Calculated properties

Formula, Symmetry, Case, Theory, Remark, Result
wurtzite AlN, P6_3mc, "O-H pair (O_N–H_i), M_tot = 1 μ_B at q = +1, M_tot = 0 μ_B at q = 0", HSE06 hybrid DFT, one charge is never the lowest (negative U); such energies were too low in their lab check, "Eem for electron capture at q = +1 (vertical, if radiative) 2.54 eV; vertical photoionisation energy for electron release from charge state 0 5.33 eV; photon energy of vertical emission on hole capture at charge 0, if radiative 0.27 eV; vertical absorption energy for exciting a valence band electron to the defect at charge +1 3.06 eV"
wurtzite ZnO, P63mc, "Pb on Zn's site, net spin 0 μB at charge +2 and 1 μB at charge +1", HSE06 hybrid DFT, such energies were too low in their lab check, "Eem for electron capture at q = +2 (vertical, if radiative) 0.62 eV; vertical photoionisation energy for electron release from charge state +1 2.34 eV; photon energy of vertical emission on hole capture at charge +1, if radiative 0.20 eV; vertical absorption energy for exciting a valence band electron to the defect at charge +2 1.93 eV"
monoclinic HfO2, P21/c, "Ti on Hf's site next to interstitial N, net spin 0 μB at charge +1 and 1 μB at charge 0, in a metastable form at charge +1", DD-r²SCAN, a lower electronic state was found; one charge is never the lowest (negative U); the host also self-traps holes; such values missed their lab check, "photon energy of vertical emission on hole capture at charge 0, if radiative 0.73 eV; vertical absorption energy for exciting a valence band electron to the defect at charge +1 3.37 eV"
cubic diamond (C), -, "substitutional Mg (Mg_C), M_tot = 1 μ_B at q = -1, M_tot = 0 μ_B at q = -2", HSE06 hybrid DFT, such energies were too low in their lab check, "Eem for electron capture at q = -1 (vertical, if radiative) 2.22 eV; vertical photoionisation energy for electron release from charge state -2 2.50 eV; photon energy of vertical emission on hole capture at charge -2, if radiative 2.79 eV; vertical absorption energy for exciting a valence band electron to the defect at charge -1 3.07 eV"
4H-SiC, P6_3mc, "O-vacancy pair (O_C–v_C), on a hexagonal C lattice site and a quasi-cubic C lattice site, respectively, total spin moment 1 μB in the +3 charge state and 0 μB in the +2 charge state", HSE06 hybrid DFT, one charge is never the lowest (negative U); the pair isn't bound at some charges; such energies were too low in their lab check, "Eem for electron capture at q = +3 (vertical, if radiative) 2.30 eV; vertical absorption energy for exciting a valence band electron to the defect at charge +3 0.84 eV"
diamond cubic Si, Fd-3m, "Ge on Si's site next to Te on Si's site, net spin 1 μB at charge +1 and 0 μB at charge 0", HISS, depends on the cell's size; such values missed their lab check, "Eem for electron capture at q = +1 (vertical, if radiative) 0.10 eV; vertical photoionisation energy for electron release from charge state 0 0.13 eV; photon energy of vertical emission on hole capture at charge 0, if radiative 1.29 eV; vertical absorption energy for exciting a valence band electron to the defect at charge +1 1.32 eV"
monoclinic ZrO2, P2_1/c, "Pd substituting for Zr (Pd_Zr), M_tot = 0 μ_B at q = -2, M_tot = 1 μ_B at q = -3", HSE06 hybrid DFT, the host also self-traps holes; such energies were too low in their lab check, "photon energy of vertical emission on hole capture at charge -3, if radiative 2.88 eV"
α-quartz SiO2, -, "Mg-Li pair (Mg_Si–Li_i), M_tot = 1 μ_B at q = 0, M_tot = 0 μ_B at q = -1", r2SCAN meta-GGA, such energies were too low in their lab check, "Eem for electron capture at q = 0 (vertical, if radiative) 4.52 eV; vertical photoionisation energy for electron release from charge state -1 5.94 eV; photon energy of vertical emission on hole capture at charge -1, if radiative 0.66 eV; vertical absorption energy for exciting a valence band electron to the defect at charge 0 2.08 eV"